Computed values

trigonal MgCd2P2 (P-3m1, trigonal) by r2SCAN -> CBM effective mass 0.23 m_0
tetragonal MgRu2Si2 (I4/mmm, tetragonal) by r2SCAN -> principal component of the electric field gradient at the magnesium site -1.62 ×10²¹ V/m², asymmetry parameter η of the Mg EFG tensor 0.00, Mg quadrupolar coupling magnitude 7.78 MHz, highest Mg NQR frequency 2.33 MHz, principal component of the electric field gradient at the ruthenium site 8.72 ×10²¹ V/m², asymmetry parameter η of the Ru EFG tensor 0.00
monoclinic TlCaMnBr5 (C2/c, monoclinic) by r2SCAN+U+rVV10 -> CBM effective mass 1.50 m_0
rhombohedral Rb3CeAc3O8 (R-3m, rhombohedral) by r2SCAN -> E_f -2.9 eV/atom
trigonal SnGeSe3 (P-31m, trigonal) by r2SCAN+rVV10 -> E_f -0.3 eV/atom
hexagonal YMgAl (P63/mmc, hexagonal) by r2SCAN -> E_f -0.3 eV/atom
tetragonal LaPd4S2 (P42/mnm, tetragonal) by r2SCAN -> Fermi-level density of states 0.46 per eV per atom
hexagonal RbKNaBi (P63mc, hexagonal) by r2SCAN+rVV10 -> CBM effective mass 0.11 m_0
monoclinic CaBeNbN3 (P21/m, monoclinic) by r2SCAN -> principal component of the electric field gradient at the calcium site -1.61 ×10²¹ V/m², asymmetry parameter η of the Ca EFG tensor 0.50, Ca quadrupolar coupling magnitude 1.59 MHz, highest Ca NQR frequency 0.332 MHz, principal component of the electric field gradient at the beryllium site -0.195 ×10²¹ V/m², asymmetry parameter η of the Be EFG tensor 0.15
tetragonal Nb5W3 (P4/mmm, tetragonal) by r2SCAN -> real dielectric function ε1(633 nm) -2.2, imaginary dielectric function ε2(633 nm) 25
orthorhombic VRh6Zn5 (Cmmm, orthorhombic) by r2SCAN -> number of 3d electrons per vanadium atom in filled states 3.7, centroid of the occupied V 3d PDOS (EF = 0) -2.82 eV, number of 4d electrons per rhodium atom in filled states 8.6, centroid of the occupied Rh 4d PDOS (EF = 0) -2.43 eV, number of 3d electrons per zinc atom in filled states 10, centroid of the occupied Zn 3d PDOS (EF = 0) -6.93 eV
Hf2ZrCo2Pd2As4 (Pm) by r2SCAN -> modulus of rigidity 61.9 GPa, Young's modulus 162 GPa, ν 0.31, mass per unit volume 9.66 g/cm3, bulk modulus 142 GPa, universal anisotropy index A^U 0.13
orthorhombic NbWB3 (Cmcm, orthorhombic) by r2SCAN -> Fermi-level density of states 0.31 per eV per atom
Na2CaThSe4 (P2/m) by r2SCAN+rVV10 -> principal component of the electric field gradient at the calcium site 0.71 ×10²¹ V/m², asymmetry parameter η of the Ca EFG tensor 0.23, Ca quadrupolar coupling magnitude 0.705 MHz, highest Ca NQR frequency 0.150 MHz, principal component of the electric field gradient at the thorium site -14.0 ×10²¹ V/m², asymmetry parameter η of the Th EFG tensor 0.83
orthorhombic Ag3Br3F (Cmcm, orthorhombic) by r2SCAN+rVV10 -> volume 23 Å3/atom
tetragonal BaAu2Ge2 (I4/mmm, tetragonal) by r2SCAN -> average Bader volume of Ba 25.2 Å^3, average Bader volume of Au 24.3 Å^3, average Bader volume of Ge 20.2 Å^3
cubic Li6CaBr8 (Fm-3m, cubic) by HSE06 -> computed band gap 6.0 eV
hexagonal La2Pd7In12 (P-6, hexagonal) by r2SCAN -> number of 5d electrons per lanthanum atom in filled states 2.0, centroid of the occupied La 5d PDOS (EF = 0) -2.24 eV, number of 4f electrons per lanthanum atom in filled states 0.2, centroid of the occupied La 4f PDOS (EF = 0) -1.52 eV, number of 4d electrons per palladium atom in filled states 9.3, centroid of the occupied Pd 4d PDOS (EF = 0) -3.36 eV
rhombohedral ordered Mg0.75Cd0.25Br2 (R-3m, rhombohedral) by r2SCAN+rVV10 shifted to the HSE06 gap -> photon energy hν at the 1 per micron onset of direct absorption 4.73 eV, computed absorption onset relative to the band gap 0.26 eV, photon energy hν at the 10 per micron onset of direct absorption 5.97 eV, absorption coefficient at 589 nm from direct transitions 0.00 per μm, η_max of an ideal 0.5 μm thick solar cell (direct transitions only) 0.0 %
CaZnIn3 (I4mm) by r2SCAN -> CIE L* 83, a* (CIELAB colour) 1, CIE b* -7, C*ab 7
orthorhombic FeNb4Te4 (Pbam, orthorhombic) by r2SCAN+rVV10 -> avg. Bader charge (Fe) -0.96 e, avg. Bader charge (Nb) 0.98 e, avg. Bader charge (Te) -0.74 e
monoclinic Mg4Ni2Ga3 (C2/m, monoclinic) by r2SCAN -> avg. Bader charge (Mg) 1.51 e, avg. Bader charge (Ni) -1.56 e, avg. Bader charge (Ga) -0.97 e
hexagonal La6RuGe2 (P-62m, hexagonal) by r2SCAN -> ε2 at 0.5 eV excluding the intraband (Drude) term 79, ε2 at 0.75 eV excluding the intraband (Drude) term 55, ε2 at 1 eV excluding the intraband (Drude) term 39, ε2 at 1.25 eV excluding the intraband (Drude) term 25, ε2 at 1.5 eV excluding the intraband (Drude) term 19, ε2 at 2 eV excluding the intraband (Drude) term 22
Tl2CaCeSe4 (P2/m) by r2SCAN+rVV10 -> energy above the convex hull 23 meV per atom, cohesive energy per atom 4.21 eV/atom, mass per unit volume 6.41 g/cm3, ΔHf (incl. SOC) -1.419 eV/atom
tetragonal Sr2PdZn3Ge4 (P-4m2, tetragonal) by r2SCAN -> spectral width of the hyperbolic regime 0.00 eV, average interband contribution to Im(ε) in the 800–2500 nm range 35
CaYBi (I4/mmm) by r2SCAN+rVV10 -> logarithmic derivative of the magnetic moment with respect to volume 0.09, bulk modulus 41.7 GPa
monoclinic YScRh (P21/m, monoclinic) by r2SCAN -> principal component of the electric field gradient at the yttrium site 1.93 ×10²¹ V/m², asymmetry parameter η of the Y EFG tensor 0.48, principal component of the electric field gradient at the scandium site -0.76 ×10²¹ V/m², asymmetry parameter η of the Sc EFG tensor 0.17, Sc quadrupolar coupling magnitude 4.06 MHz, highest Sc NQR frequency 0.866 MHz
trigonal PbInMoF6 (P-31c, trigonal) by r2SCAN+U shifted to the HSE06 gap -> ordinary index no at 589 nm (E ⊥ c) 1.89, refractive index at 589 nm for light polarized along c 1.87
rhombohedral Rb3PaPu3Se8 (R-3m, rhombohedral) by r2SCAN+rVV10 -> magnitude of the Pa spin magnetic moment with spin-orbit coupling 0.84 μB, magnitude of the Pu spin magnetic moment with spin-orbit coupling 4.67 μB, net spin moment with SOC 15.50 μB per formula unit
cubic NaIn5S8 (F-43m, cubic) by r2SCAN -> E_f -0.8 eV/atom
orthorhombic Mn2Ni3Pt3 (Pmmm, orthorhombic) by r2SCAN -> 11 component of the elastic stiffness tensor in Voigt notation 268 GPa, 12 component of the elastic stiffness tensor in Voigt notation 158 GPa, 13 component of the elastic stiffness tensor in Voigt notation 165 GPa, 22 component of the elastic stiffness tensor in Voigt notation 278 GPa, 23 component of the elastic stiffness tensor in Voigt notation 152 GPa, 33 component of the elastic stiffness tensor in Voigt notation 278 GPa
trigonal LiSrRuF6 (P312, trigonal) by r2SCAN -> volume 14 Å3/atom